Simulation summary

Compound & Case & Theory & Remark & Result \\
\hline
W (110), bare & reaction HfCp(NMe2)3 → Hf(C5H5)(NMe2)2* + NMe2* (HfCp(NMe2)3 = (cyclopentadienyl)tris(dimethylamido)hafnium) at a full inhibitor layer of ethanethiol (bound by EtSH → C2H5S* + ½ H2; 6.1 per nm²), less one molecule per cell,, 1.48 nm² of surface per supercell & r2SCAN+rVV10 & not checked against measurements; from a constrained structure, not a true saddle; the inhibitors move aside, over an unknown barrier & transition-state level, with the zero of energy at the separated reactants 2.81 eV; activation barrier from the adsorbed state 3.42 eV; ΔETS, inhibited minus uninhibited surface, each at its best site 5.78 eV \\
OCH3-functionalized α-cristobalite SiO2(101) (4.9 groups nm⁻²) & reaction OMe* + SiMe3(NMe2) → NMe2* + SiMe3(OMe) (SiMe3(NMe2) = (dimethylamino)trimethylsilane), 1.63 nm² of surface per supercell & optB88-vdW//r2SCAN+rVV10 & r2SCAN+rVV10 missed its lab check on barriers & transition-state level, with the zero of energy at the separated reactants 1.19 eV \\
Ru (0001), bare & reaction HfCp(NMe2)3 → C11H22HfN3* + H* (by C-H scission; HfCp(NMe2)3 = (cyclopentadienyl)tris(dimethylamido)hafnium) at a full inhibitor layer of CF3COOH (bound by CF3COOH → C2O2F3* + ½ H2; 6.3 per nm²), 1.57 nm² of surface per supercell & r2SCAN+rVV10 & not checked against measurements; from a constrained structure, not a true saddle; the inhibitors move aside, over an unknown barrier & transition-state level, with the zero of energy at the separated reactants 3.99 eV; ΔETS, inhibited minus uninhibited surface, each at its best site 7.05 eV \\
Si36F8O68 model of FSG (SiOF) containing 7 atom % F & reaction Si-F + H2 → Si-H + HF of one molecule with one Si-F bond, at one 1.59 Å bond selected for a low transition-state energy, attacked Si coordinated by F (1.59 Å) and three O (1.60, 1.60 and 1.62 Å), leaving F by 1 Si & r2SCAN+rVV10 & barely checked against measurements; the glass is a bond-switching model; probably about 0.2 eV too low, to judge by coupled cluster on molecules & ETS (vs. free gas + empty glass) 2.45 eV; energy barrier relative to the most stable pre-reaction complex at the bond 2.58 eV \\
bare TiN(100) surface & reaction MoF6 → MoF6* (between the inhibitors) at a full inhibitor layer of butanethiol (bound by BuSH → C4H9S* + ½ H2; 5.6 per nm²), less one molecule per cell,, 1.78 nm² of surface per supercell & r2SCAN+rVV10 & not checked against measurements; the inhibitors move aside, over an unknown barrier; the reference layer relaxed to a lower form; the top may be a constrained point on the way into the layer & transition-state level, with the zero of energy at the separated reactants -0.99 eV \\
amorphous Si3N4 with 4.3 NH2 and 4.3 NH per nm² & reaction [C3H6Cl2Si]H* + RuO4 → [C3H6Cl2Si]ORuO2(OH)* at a full inhibitor layer of trichloro(propyl)silane (bound by Si(nPr)Cl3 + H* → SiC3H7Cl2* + HCl; 2.6 per nm²), 1.16 nm² cell & r2SCAN+rVV10 & not checked against measurements; its edge-sharing tetrahedra may be unusually reactive; one patch of a glass that a learned potential made; the slab has a lower form & transition-state level, with the zero of energy at the separated reactants 0.69 eV; activation barrier from the adsorbed state 1.15 eV; reaction energy from the separated reactants to the adsorbed products -0.93 eV \\
OH-terminated amorphous HfO2 (6.7 OH nm⁻²) & reaction [C6H13S]* + Hf(NMe2)4 → NMe2* + [C6H13S]Hf(NMe2)3 (Hf(NMe2)4 = tetrakis(dimethylamido)hafnium) at a full inhibitor layer of hexanethiol (bound by HexSH + OH* → C6H13S* + H2O; 4.2 per nm²), 1.19 nm² of surface per supercell & rev-vdW-DF2//r2SCAN+rVV10 & not checked against measurements; from a constrained structure, not a true saddle; one patch of a glass that a learned potential made; the constraint may raise the top; the products lie above the transition state & transition-state level, with the zero of energy at the separated reactants 1.64 eV \\
OH-terminated amorphous Al2O3 (7.2 OH nm⁻²) & reaction [CHO2]* + Mo(CO)6 → [CHO2]Mo(CO)5* + CO at a full inhibitor layer of HCOOH (bound by HCOOH + OH* → CHO2* + H2O; 4.5 per nm²), less one molecule per cell,, 1.11 nm² of surface per supercell & r2SCAN+rVV10 & not checked against measurements; an unconfirmed saddle; one patch of a glass that a learned potential made; the slab has a lower form & transition-state level, with the zero of energy at the separated reactants 0.65 eV; activation barrier from the adsorbed state 1.33 eV \\